{"formula": "amorphous indium gallium oxide with an atomic In:Ga ratio of 3:1", "case": "In atom (bonded to 6 O; 3.96 Å from the defect) at interstitial H (charge -1; as H on metal; nearest metals Ga at 1.7 Å, In at 2.0 Å, Ga at 2.6 Å, In at 3.6 Å and Ga at 3.7 Å)", "xc": "DFT (r2SCAN)", "remark": "such values missed their lab check, which had only other elements; a learned potential made the glass; usually not the lowest form at this charge", "QCC C_Q for In-115 [MHz]": -173, "EFG asymmetry parameter η": 0.43}
{"formula": "a-InGaZnO₄ at a low density of 5.53 g/cm³", "case": "In atom (bonded to 5 O; 3.00 Å from the defect) at interstitial H (charge +1; as a hydroxyl; nearest metals In at 2.7 Å, In at 2.8 Å, In at 3.0 Å, Ga at 3.2 Å and Ga at 3.3 Å)", "xc": "DFT (r2SCAN)", "remark": "such values missed their lab check, which had only other elements; a learned potential made the glass; includes a lasting rearrangement of the glass", "QCC C_Q for In-115 [MHz]": 272, "EFG asymmetry parameter η": 0.27}
{"formula": "amorphous indium gallium oxide with an atomic In:Ga ratio of 2:1", "case": "In atom (bonded to 6 O at 2.06 to 2.65 Å), no defects, quench #8", "xc": "LAK on r2SCAN geometries", "remark": "such values missed their lab check, which had only other elements; a learned potential made the glass; the sign means little, as η is near 1", "QCC C_Q for In-115 [MHz]": 219}
{"formula": "amorphous In2O3", "case": "In atom (bonded to 6 O at 2.10 to 2.29 Å) (the lower in coupling of 2 such), defect-free, quenched sample 7", "xc": "r2SCAN with semicore states", "remark": "such values missed their lab check, which had only other elements; a learned potential made the glass", "QCC C_Q for In-115 [MHz]": 97}
{"formula": "amorphous indium zinc oxide with an atomic In:Zn ratio of 2:1", "case": "In atom (bonded to 5 O; to 6 O without the defect; 2.25 Å from the defect) at an O vacancy (charge +2; the missing O was bonded to 4 In and 1 Zn; nearest metals In at 2.3 Å, In at 2.3 Å, Zn at 2.4 Å, In at 2.4 Å and In at 2.5 Å)", "xc": "DFT (r2SCAN)", "remark": "such values missed their lab check, which had only other elements; a learned potential made the glass", "QCC C_Q for In-115 [MHz]": -227, "EFG asymmetry parameter η": 0.42}
{"formula": "amorphous 2:3:1 indium-gallium-zinc oxide", "case": "In atom (bonded to 6 O; 3.26 Å from the defect) at interstitial H (charge -1; as H on metal; nearest metals Ga at 1.9 Å, Ga at 2.0 Å, In at 2.0 Å, Zn at 2.6 Å and In at 3.3 Å)", "xc": "DFT (r2SCAN)", "remark": "such values missed their lab check, which had only other elements; a learned potential made the glass; usually not the lowest form at this charge", "QCC C_Q for In-115 [MHz]": -285, "EFG asymmetry parameter η": 0.42}
{"formula": "amorphous 3:2:1 indium-gallium-zinc oxide", "case": "In atom (bonded to 5 O at 2.05 to 2.20 Å), no defects, quench #5", "xc": "LAK on r2SCAN geometries", "remark": "such values missed their lab check, which had only other elements; a learned potential made the glass", "QCC C_Q for In-115 [MHz]": 285}
{"formula": "amorphous indium gallium oxide with an atomic In:Ga ratio of 1:1", "case": "In atom (bonded to 4 O at 2.05 to 2.13 Å), no defects, quench #5", "xc": "r2SCAN with semicore states", "remark": "such values missed their lab check, which had only other elements; a learned potential made the glass", "QCC C_Q for In-115 [MHz]": 255}
{"formula": "amorphous indium zinc oxide with an atomic In:Zn ratio of 1:2", "case": "In atom (bonded to 6 O; 3.70 Å from the defect) at an O vacancy holding two H (charge +2; as one H on metal and a hydroxyl; the missing O was bonded to 1 In and 3 Zn; nearest metals Zn at 1.7 Å, In at 1.9 Å, Zn at 2.2 Å, Zn at 2.7 Å and In at 3.3 Å)", "xc": "DFT (r2SCAN)", "remark": "such values missed their lab check, which had only other elements; a learned potential made the glass; the sign means little, as η is near 1", "QCC C_Q for In-115 [MHz]": -101, "EFG asymmetry parameter η": 0.90}
{"formula": "amorphous 5:1:6 indium-gallium-zinc oxide", "case": "In atom (bonded to 6 O; 3.95 Å from the defect) at an O vacancy holding one H (charge -1; as H on metal; the missing O was bonded to 4 In; nearest metals In at 1.5 Å, In at 2.1 Å, In at 2.2 Å, In at 2.5 Å and Zn at 3.7 Å)", "xc": "LAK on r2SCAN geometries", "remark": "such values missed their lab check, which had only other elements; a learned potential made the glass; it may ionize in a larger cell; metals trap two of the electrons, and in HSE06 such forms are almost never as stable as charge +1", "QCC C_Q for In-115 [MHz]": 167}
{"formula": "amorphous In-Ga-Zn oxide (In:Ga:Zn = 5:1:3)", "case": "In atom (bonded to 6 O; 3.86 Å from the defect) at an O vacancy with one H 2.4 Å away (charge -1; as H on metal; the missing O was bonded to 2 In, 1 Ga and 1 Zn; the metals nearest to the vacant site are In at 1.5 Å, In at 1.8 Å, Zn at 2.6 Å, Ga at 2.9 Å and Zn at 3.7 Å)", "xc": "HSE06 on r2SCAN geometries", "remark": "such values missed their lab check, which had only other elements; a learned potential made the glass; it may ionize in a larger cell; metals trap two of the electrons, and in HSE06 such forms are almost never as stable as charge +1", "QCC C_Q for In-115 [MHz]": -341}
{"formula": "amorphous indium zinc oxide with an atomic In:Zn ratio of 5:1", "case": "In atom (bonded to 5 O; 3.84 Å from the defect) at an O vacancy holding one H (charge +1; as H on metal; the missing O was bonded to 1 In and 2 Zn; nearest metals Zn at 1.8 Å, Zn at 1.9 Å, In at 2.0 Å, In at 3.2 Å and In at 3.7 Å)", "xc": "DFT (r2SCAN)", "remark": "such values missed their lab check, which had only other elements; a learned potential made the glass", "QCC C_Q for In-115 [MHz]": 191, "EFG asymmetry parameter η": 0.44}
{"formula": "amorphous In-Ga-Zn oxide (In:Ga:Zn = 1:4:1)", "case": "In atom (bonded to 5 O; 3.58 Å from the defect) at an O vacancy (charge 0; the missing O was bonded to 3 Ga; nearest metals Ga at 1.4 Å, Ga at 1.7 Å, Ga at 2.4 Å, Ga at 3.5 Å and In at 3.6 Å)", "xc": "DFT (r2SCAN)", "remark": "such values missed their lab check, which had only other elements; a learned potential made the glass", "QCC C_Q for In-115 [MHz]": 286, "EFG asymmetry parameter η": 0.45}
{"formula": "amorphous In-Ga-Zn oxide (In:Ga:Zn = 3:1:1)", "case": "In atom (neighbours O at 2.07, 2.14, 2.15, 2.19 and 2.34 Å; nearest metal In at 3.29 Å; 2.66 Å from the defect) at an O vacancy (charge +2; the missing O was bonded to 4 In; nearest metals In at 2.2 Å, In at 2.6 Å, In at 2.7 Å, In at 3.1 Å and In at 3.6 Å)", "xc": "LAK on r2SCAN geometries", "remark": "such values missed their lab check, which had only other elements; a learned potential made the glass", "QCC C_Q for In-115 [MHz]": 142, "EFG asymmetry parameter η": 0.38}
{"formula": "amorphous In-Ga-Zn oxide (In:Ga:Zn = 1:3:2)", "case": "In atom (bonded to 6 O; 3.80 Å from the defect) at an O vacancy (charge +2; the missing O was bonded to 1 In, 2 Ga and 1 Zn; nearest metals In at 2.0 Å, Ga at 2.3 Å, Zn at 2.4 Å, Ga at 2.4 Å and In at 2.7 Å)", "xc": "LAK on r2SCAN geometries", "remark": "such values missed their lab check, which had only other elements; a learned potential made the glass; includes a lasting rearrangement of the glass", "QCC C_Q for In-115 [MHz]": 162}
{"formula": "amorphous 4:1:1 indium-gallium-zinc oxide", "case": "In atom (bonded to 5 O; 3.70 Å from the defect) at an O vacancy holding two H (charge 0; as two H on metals; the missing O was bonded to 3 In; nearest metals In at 2.1 Å, In at 2.2 Å, In at 2.2 Å, In at 3.0 Å and In at 3.4 Å)", "xc": "LAK on r2SCAN geometries", "remark": "such values missed their lab check, which had only other elements; a learned potential made the glass", "QCC C_Q for In-115 [MHz]": 254}
{"formula": "amorphous indium zinc oxide with an atomic In:Zn ratio of 1:1", "case": "In atom (bonded to 6 O; 3.56 Å from the defect) at an O vacancy (charge +2; the missing O was bonded to 2 In and 2 Zn; nearest metals Zn at 2.1 Å, In at 2.3 Å, Zn at 2.5 Å, In at 3.0 Å and In at 3.6 Å)", "xc": "DFT (r2SCAN)", "remark": "such values missed their lab check, which had only other elements; a learned potential made the glass; includes a lasting rearrangement of the glass", "QCC C_Q for In-115 [MHz]": 189, "EFG asymmetry parameter η": 0.74}
{"formula": "amorphous 2:1:3 indium-gallium-zinc oxide", "case": "In atom (bonded to 5 O; 3.59 Å from the defect) at interstitial H (charge -1; as a hydroxyl; nearest metals Zn at 2.4 Å, Zn at 2.5 Å, Ga at 2.5 Å, In at 2.8 Å and Ga at 3.0 Å)", "xc": "HSE06 on r2SCAN geometries", "remark": "such values missed their lab check, which had only other elements; a learned potential made the glass; metals trap two of the electrons, and in HSE06 such forms are almost never as stable as charge +1; includes a lasting rearrangement of the glass", "QCC C_Q for In-115 [MHz]": 273}
{"formula": "amorphous In-Ga-Zn oxide (In:Ga:Zn = 3:1:2)", "case": "In atom (bonded to 6 O; 2.64 Å from the defect) at interstitial H (charge +1; as a hydroxyl; nearest metals In at 2.5 Å, Ga at 2.5 Å, In at 2.6 Å, In at 2.7 Å and Zn at 2.8 Å)", "xc": "DFT (r2SCAN)", "remark": "such values missed their lab check, which had only other elements; a learned potential made the glass", "QCC C_Q for In-115 [MHz]": -299, "EFG asymmetry parameter η": 0.44}
{"formula": "amorphous In-Zn oxide (In:Zn = 1:3)", "case": "In atom (with a share of the trapped electrons; neighbours O at 2.20, 2.25, 2.26, 2.27 and 2.38 Å; nearest metal Zn at 2.72 Å; 2.13 Å from the defect) at an O vacancy with one H 3.5 Å away (charge -1; as H on metal; the missing O was bonded to 1 In and 3 Zn; the metals nearest to the vacant site are Zn at 1.5 Å, Zn at 2.0 Å, Zn at 2.1 Å, In at 2.1 Å and In at 3.5 Å)", "xc": "DFT (r2SCAN)", "remark": "such values missed their lab check, which had only other elements; a learned potential made the glass; it may ionize in a larger cell; metals trap two of the electrons, and in HSE06 such forms are almost never as stable as charge +1; the sign means little, as η is near 1", "QCC C_Q for In-115 [MHz]": 165, "EFG asymmetry parameter η": 0.93}
{"formula": "amorphous 1:2:1 indium-gallium-zinc oxide", "case": "In atom (bonded to 6 O at 2.07 to 2.38 Å), no defects, quench #5", "xc": "r2SCAN with semicore states", "remark": "such values missed their lab check, which had only other elements; a learned potential made the glass", "QCC C_Q for In-115 [MHz]": 272}
{"formula": "amorphous 1:1:2 indium-gallium-zinc oxide", "case": "In atom (bonded to 6 O; 2.34 Å from the defect) at an O vacancy (charge +2; the missing O was bonded to 2 In and 2 Zn; nearest metals Zn at 1.8 Å, In at 2.3 Å, In at 2.3 Å, Zn at 2.8 Å and Ga at 3.3 Å)", "xc": "LAK on r2SCAN geometries", "remark": "such values missed their lab check, which had only other elements; a learned potential made the glass", "QCC C_Q for In-115 [MHz]": -246}